Computed values

When the reaction O-H* + SiH2I2 → O-SiH2I* + HI at a full inhibitor layer of (dimethylamino)trimethylsilane (bound by SiMe3(NMe2) + H* → SiC3H9* + C2H7N; 2.8 per nm²), less one molecule per cell, on a-SiO₂ with a surface OH coverage of 4.1 per nm² (1.45 nm² cell, gas at 10 Pa) is calculated with transition-state theory on optB88-vdW//r²SCAN+rVV10 (remark: not checked against measurements; from a constrained structure, not a true saddle; one patch of a glass that a learned potential made; the slab has a lower form; with estimated vibrations), the log10 of the net rate per site in s⁻¹, ignoring competing reactions (250 °C) is -4.2, the log10 of the net rate per site in s⁻¹, ignoring competing reactions (400 °C) is -3.5 and the log10 of the net rate per site in s⁻¹, ignoring competing reactions (550 °C) is -3.0. When the reaction MoO2Cl2 → MoO2Cl* + Cl* at a full inhibitor layer of hexafluoroacetylacetone (enol) (bound by Hhfac → C5HO2F6* + ½ H2; 2.8 per nm²), less one molecule per cell, on bare TiN(100) (1.78 nm² cell, gas at 10 Pa) is calculated with transition-state theory on rev-vdW-DF2//r²SCAN+rVV10 (remark: not checked against measurements; its electronic state is in doubt; the product can fall back, so it assumes a further step that takes 1 s; with estimated vibrations), the log10 of the net rate per site in s⁻¹, ignoring competing reactions (250 °C) is -4.5, the log10 of the net rate per site in s⁻¹, ignoring competing reactions (400 °C) is -3.3 and the log10 of the net rate per site in s⁻¹, ignoring competing reactions (550 °C) is -4.1. We ran transition-state theory on r²SCAN+rVV10 on the reaction HfCp2Me2 → C12H15Hf* + H* (by C-H scission; HfCp2Me2 = bis(cyclopentadienyl)dimethylhafnium) on bare molybdenum(110) (1.12 nm² cell, gas at 10 Pa) (remark: this method missed its lab check on sticking probabilities; a lower path may exist; other bonds change too; the adsorbed molecule has a nearly broken bond; the saddle may be that of another motion; with estimated vibrations) and found that its log10 of the net rate per site in s⁻¹, ignoring competing reactions (150 °C) is -0.9, its log10 of the net rate per site in s⁻¹, ignoring competing reactions (250 °C) is 1.6, its log10 of the net rate per site in s⁻¹, ignoring competing reactions (350 °C) is 3.2 and its log10 of the net rate per site in s⁻¹, ignoring competing reactions (450 °C) is 3.9. When the reaction HfCp(NMe2)3 → C11H22HfN3* + H* (by C-H scission; HfCp(NMe2)3 = (cyclopentadienyl)tris(dimethylamido)hafnium) at a full inhibitor layer of thiophene (bound by thiophene → C4H3S* + ½ H2; 4.7 per nm²), less one molecule per cell, on bare Cu(111) (1.48 nm² cell, gas at 10 Pa) is calculated with transition-state theory on r²SCAN+rVV10 (remark: not checked against measurements; a product has no bond to the surface, and might desorb; assumes that the H is carried off; with estimated vibrations), the log10 of the net rate per site in s⁻¹, ignoring competing reactions (150 °C) is -3.9, the log10 of the net rate per site in s⁻¹, ignoring competing reactions (250 °C) is -3.6 and the log10 of the net rate per site in s⁻¹, ignoring competing reactions (350 °C) is -3.4. We ran transition-state theory on rev-vdW-DF2//r²SCAN+rVV10 on the reaction C3H7O* → C3H7* + O* at a full inhibitor layer of isopropanol (bound by iPrOH → C3H7O* + ½ H2; 4.0 per nm²) on bare tungsten(110) (1.48 nm² cell) (remark: r2SCAN+rVV10 missed its lab check on layers' densities and losses; a higher saddle may lie on the way; an unconfirmed saddle; an upper limit; its electronic state is in doubt; the loss may only thin the layer; the product can fall back, so it assumes a further step that takes 1 s; the products may lie far above their lowest places; with estimated vibrations) and found that its log10 of the net rate per site in s⁻¹, ignoring competing reactions (150 °C) is 5.3, its log10 of the net rate per site in s⁻¹, ignoring competing reactions (250 °C) is 6.3, its log10 of the net rate per site in s⁻¹, ignoring competing reactions (350 °C) is 5.4 and its log10 of the net rate per site in s⁻¹, ignoring competing reactions (450 °C) is 4.7. When the reaction O-[C3H7Cl2Si]* + HfCl4 → O-HfCl3* + [C3H7Cl2Si]Cl* at a full inhibitor layer of trichloro(propyl)silane (bound by Si(nPr)Cl3 + H* → SiC3H7Cl2* + HCl; 2.5 per nm²), less one molecule per cell, on a-HfO₂ with a surface OH coverage of 6.7 per nm² (1.19 nm² cell, gas at 10 Pa) is calculated with transition-state theory on ωB97M-V//r²SCAN+rVV10 (remark: not checked against measurements; an unconfirmed saddle; one patch of a glass that a learned potential made; the product can fall back, so it assumes a further step that takes 1 s; with estimated vibrations), the log10 of the net rate per site in s⁻¹, ignoring competing reactions (150 °C) is -18.0, the log10 of the net rate per site in s⁻¹, ignoring competing reactions (250 °C) is -14.6 and the log10 of the net rate per site in s⁻¹, ignoring competing reactions (350 °C) is -12.2. We ran transition-state theory on HSE06-D3(BJ)//r²SCAN+rVV10 on the reaction Ru(acac)(CO)2* + H2 → RuH(CO)2* + Hacac on Cu2O(100) with 5.6 bridging OH per nm² (a model of copper's native oxide), carrying the product of O-H* + Ru(acac)2(CO)2 → O-Ru(acac)(CO)2* + Hacac (1.43 nm² cell, gas at 10 Pa) (remark: not checked against measurements; a lower path may exist; the precursor's own reaction is doubtful; the reference surface relaxed to a lower form; the surface rearranged as it relaxed) and found that its log10 of the net rate per site in s⁻¹, ignoring competing reactions (150 °C) is -3.7, its log10 of the net rate per site in s⁻¹, ignoring competing reactions (250 °C) is -2.3, its log10 of the net rate per site in s⁻¹, ignoring competing reactions (350 °C) is -1.6 and its log10 of the net rate per site in s⁻¹, ignoring competing reactions (450 °C) is -1.1. We ran transition-state theory on optB88-vdW//r²SCAN+rVV10 on the reaction Hf(NMe2)4 → Hf(NMe2)3* + NMe2* (Hf(NMe2)4 = tetrakis(dimethylamido)hafnium) at a full inhibitor layer of benzenethiol (bound by PhSH → C6H5S* + ½ H2; 1.9 per nm²) on bare Ru(0001) (1.57 nm² cell, gas at 10 Pa) (remark: not checked against measurements; an unconfirmed saddle; the inhibitors move aside, over an unknown barrier; the product can fall back, so it assumes a further step that takes 1 s; with estimated vibrations) and found that its log10 of the net rate per site in s⁻¹, ignoring competing reactions (150 °C) is -17.3, its log10 of the net rate per site in s⁻¹, ignoring competing reactions (250 °C) is -17.4 and its log10 of the net rate per site in s⁻¹, ignoring competing reactions (350 °C) is -17.8. We ran transition-state theory on r²SCAN+rVV10 on the reaction O-H* + Hf(NMe2)4 → O-Hf(NMe2)3* + HNMe2 (Hf(NMe2)4 = tetrakis(dimethylamido)hafnium) at a full inhibitor layer of bis(dimethylamino)dimethylsilane (bound by SiMe2(NMe2)2 + H* → SiC4H12N* + C2H7N; 2.8 per nm²) on wurtzite-structure (B4) CoO(0001) with 5.7 bridging OH per nm², standing in for the native oxide of cobalt (1.40 nm² cell, gas at 10 Pa) (remark: not checked against measurements; from a constrained structure, not a true saddle; the final products' energy is unknown; with estimated vibrations) and found that its log10 of the net rate per site in s⁻¹, ignoring competing reactions (150 °C) is -63.8, its log10 of the net rate per site in s⁻¹, ignoring competing reactions (250 °C) is -52.7 and its log10 of the net rate per site in s⁻¹, ignoring competing reactions (350 °C) is -45.1. We ran transition-state theory on r²SCAN+rVV10 on the reaction CCTBA → Co2(CO)5(C6H10)* + CO (CCTBA = dicobalt hexacarbonyl tert-butylacetylene) on a-Si₃N₄ with 4.3 NH₂/nm² and 4.3 NH/nm² (1.16 nm² cell, gas at 10 Pa) (remark: this method missed its lab check on sticking probabilities; a lower, reacted state exists; its edge-sharing tetrahedra may be unusually reactive; one patch of a glass that a learned potential made; the adsorbed and transition states count from slightly different forms of the surface; the reference surface relaxed to a lower form; the slab has a lower form) and found that its log10 of the net rate per site in s⁻¹, ignoring competing reactions (150 °C) is -7.3, its log10 of the net rate per site in s⁻¹, ignoring competing reactions (250 °C) is -6.0, its log10 of the net rate per site in s⁻¹, ignoring competing reactions (350 °C) is -5.0 and its log10 of the net rate per site in s⁻¹, ignoring competing reactions (450 °C) is -4.3. When the reaction O-H* + Ru(dmbd)(CO)3 → O-Ru(CO)3(dmbd·H)* (Ru(dmbd)(CO)3 = tricarbonyl(2,3-dimethylbutadiene)ruthenium) on Si(100)-2×1 fully covered by H–Si–Si–OH dimers with the same orientation along the row (1.18 nm² cell, gas at 10 Pa) is calculated with transition-state theory on r²SCAN+rVV10 (remark: this method missed its lab check on sticking probabilities; the product can fall back, so it assumes a further step that takes 1 s; the saddle may be that of another motion), the log10 of the net rate per site in s⁻¹, ignoring competing reactions (150 °C) is -10.9, the log10 of the net rate per site in s⁻¹, ignoring competing reactions (250 °C) is -11.7, the log10 of the net rate per site in s⁻¹, ignoring competing reactions (350 °C) is -12.3 and the log10 of the net rate per site in s⁻¹, ignoring competing reactions (450 °C) is -12.7. When the reaction Hf(NMe2)4 → C8H23HfN4* + H* (by C-H scission; Hf(NMe2)4 = tetrakis(dimethylamido)hafnium) at a full inhibitor layer of butanethiol (bound by BuSH + OH* → C4H9S* + H2O; 3.8 per nm²), less one molecule per cell, on native-oxide model for ruthenium consisting of a disordered RuO₂ layer on Ru(0001) with 3.8 OH per square nanometre (1.57 nm² cell, gas at 10 Pa) is calculated with transition-state theory on optB88-vdW//r²SCAN+rVV10 (remark: not checked against measurements; an unconfirmed saddle; its electronic state is in doubt; one patch of a glass that a learned potential made; the product can fall back, so it assumes a further step that takes 1 s; the reference layer relaxed to a lower form; with estimated vibrations), the log10 of the net rate per site in s⁻¹, ignoring competing reactions (150 °C) is -13.7, the log10 of the net rate per site in s⁻¹, ignoring competing reactions (250 °C) is -13.9 and the log10 of the net rate per site in s⁻¹, ignoring competing reactions (350 °C) is -14.6. When the reaction C5H13O2Si* + H* → C3H8 + C2H6O2Si* at a full inhibitor layer of trimethoxy(propyl)silane (bound by Si(nPr)(OMe)3 + H* → SiC5H13O2* + CH4O; 2.0 per nm²) on amorphous WO₃ with 4.1 × 10¹⁴ OH/cm² (model of W native oxide) (1.46 nm² cell) is calculated with transition-state theory on rev-vdW-DF2//r²SCAN+rVV10 (remark: r2SCAN+rVV10 missed its lab check on layers' densities and losses; a higher saddle may lie on the way; a lower path may exist; a structure isn't fully relaxed; one patch of a glass that a learned potential made; with estimated vibrations), the log10 of the net rate per site in s⁻¹, ignoring competing reactions (150 °C) is -10.8, the log10 of the net rate per site in s⁻¹, ignoring competing reactions (250 °C) is -6.4, the log10 of the net rate per site in s⁻¹, ignoring competing reactions (350 °C) is -3.4 and the log10 of the net rate per site in s⁻¹, ignoring competing reactions (450 °C) is -1.2. We ran transition-state theory on r²SCAN+rVV10 on the reaction HfCl4 → HfCl3* + Cl* at a full inhibitor layer of ethanol (bound by EtOH → C2H5O* + ½ H2; 5.4 per nm²), less one molecule per cell, on bare cobalt(0001) (1.47 nm² cell, gas at 10 Pa) (remark: not checked against measurements; from a constrained structure, not a true saddle; the inhibitors move aside, over an unknown barrier; the reference layer relaxed to a lower form; the top may be a constrained point on the way into the layer; with estimated vibrations) and found that its log10 of the net rate per site in s⁻¹, ignoring competing reactions (150 °C) is -1.4, its log10 of the net rate per site in s⁻¹, ignoring competing reactions (250 °C) is -1.2 and its log10 of the net rate per site in s⁻¹, ignoring competing reactions (350 °C) is -1.2. We ran transition-state theory on rev-vdW-DF2//r²SCAN+rVV10 on the reaction MoOCl4 → MoOCl3* + Cl* on NiAl(110) (clean surface) (0.92 nm² cell, gas at 10 Pa) (remark: this method missed its lab check on sticking probabilities; the product can fall back, so it assumes a further step that takes 1 s) and found that its log10 of the net rate per site in s⁻¹, ignoring competing reactions (150 °C) is 2.8, its log10 of the net rate per site in s⁻¹, ignoring competing reactions (250 °C) is 2.2, its log10 of the net rate per site in s⁻¹, ignoring competing reactions (350 °C) is 1.8 and its log10 of the net rate per site in s⁻¹, ignoring competing reactions (450 °C) is 1.5. When the reaction C2H3O2* + H2 → AcOH + H* at a full inhibitor layer of acetic acid (bound by AcOH + OH* → C2H3O2* + H2O; 4.1 per nm²) on amorphous MoO₃ with 4.1 OH/nm² (model of the native oxide on Mo) (1.46 nm² cell, gas at 10 Pa) is calculated with transition-state theory on ωB97M-V//r²SCAN+rVV10 (remark: r2SCAN+rVV10 missed its lab check on layers' densities and losses; an upper limit; from a constrained structure, not a true saddle; one patch of a glass that a learned potential made; the loss may only thin the layer; the reference surface relaxed to a lower form; with estimated vibrations), the log10 of the net rate per site in s⁻¹, ignoring competing reactions (150 °C) is -12.8, the log10 of the net rate per site in s⁻¹, ignoring competing reactions (250 °C) is -9.6, the log10 of the net rate per site in s⁻¹, ignoring competing reactions (350 °C) is -7.4 and the log10 of the net rate per site in s⁻¹, ignoring competing reactions (450 °C) is -5.8. When the reaction MoCl5 → MoCl4* + Cl* at a full inhibitor layer of bis(dimethylamino)dimethylsilane (bound by SiMe2(NMe2)2 → SiC4H12N* + C2H6N*; 1.3 per nm²), less one molecule per cell, on clean TiSi₂(001) with the C54 structure (1.57 nm² cell, gas at 10 Pa) is calculated with transition-state theory on rev-vdW-DF2//r²SCAN+rVV10 (remark: not checked against measurements; its electronic state is in doubt; the product can fall back, so it assumes a further step that takes 1 s; the slab has a lower form; with estimated vibrations), the log10 of the net rate per site in s⁻¹, ignoring competing reactions (250 °C) is 3.0, the log10 of the net rate per site in s⁻¹, ignoring competing reactions (400 °C) is 2.8 and the log10 of the net rate per site in s⁻¹, ignoring competing reactions (550 °C) is 2.6. When the reaction Si2H6 → SiH2(SiH3)* + H* (with one of the surface's OH pulled off it and onto the Si, so that the unit has no bond to the surface) on a-Al₂O₃ with a surface OH coverage of 7.2 per nm² (1.11 nm² cell, gas at 10 Pa) is calculated with transition-state theory on r²SCAN+rVV10 (remark: this method missed its lab check on sticking probabilities; a lower path may exist; a product has no bond to the surface, and might desorb; includes a surface proton's move; one patch of a glass that a learned potential made; the product can fall back, so it assumes a further step that takes 1 s; the saddle may be that of another motion; the slab has a lower form; with estimated vibrations), the log10 of the net rate per site in s⁻¹, ignoring competing reactions (150 °C) is -10.2, the log10 of the net rate per site in s⁻¹, ignoring competing reactions (250 °C) is -10.8, the log10 of the net rate per site in s⁻¹, ignoring competing reactions (350 °C) is -11.2 and the log10 of the net rate per site in s⁻¹, ignoring competing reactions (450 °C) is -11.5. When the reaction PH2(tBu) → PH(tBu)* + H* (PH2(tBu) = (tert-butyl)phosphine) on 2×1 reconstruction of the Si₀.₅Ge₀.₅ (100) surface terminated with one chlorine per dimerized atom (1.22 nm² cell, gas at 10 Pa) is calculated with transition-state theory on ωB97M-V//r²SCAN+rVV10 (remark: r2SCAN+rVV10 missed its lab check on sticking probabilities; a lower, reacted state exists; one random arrangement of the alloy; the product can fall back, so it assumes a further step that takes 1 s; with estimated vibrations), the log10 of the net rate per site in s⁻¹, ignoring competing reactions (150 °C) is -15.9, the log10 of the net rate per site in s⁻¹, ignoring competing reactions (250 °C) is -15.4, the log10 of the net rate per site in s⁻¹, ignoring competing reactions (350 °C) is -15.0 and the log10 of the net rate per site in s⁻¹, ignoring competing reactions (450 °C) is -14.7. When the reaction Ru(cymene)(chd·H)* + H2 → RuH(cymene)* + chd·H2 on amorphous Ta₂O₅ with 4.7 OH per nm², functionalized through O-H* + Ru(cymene)(chd) → O-Ru(cymene)(chd·H)*, chd = cyclohexadiene (1.27 nm² cell, gas at 10 Pa) is calculated with transition-state theory on rev-vdW-DF2//r²SCAN+rVV10 (remark: not checked against measurements; a higher saddle may lie on the way; a lower path may exist; one patch of a glass that a learned potential made; other bonds change too; the saddle may be that of another motion; the slab has a lower form), the log10 of the net rate per site in s⁻¹, ignoring competing reactions (150 °C) is -8.8, the log10 of the net rate per site in s⁻¹, ignoring competing reactions (250 °C) is -6.5, the log10 of the net rate per site in s⁻¹, ignoring competing reactions (350 °C) is -4.9 and the log10 of the net rate per site in s⁻¹, ignoring competing reactions (450 °C) is -3.7.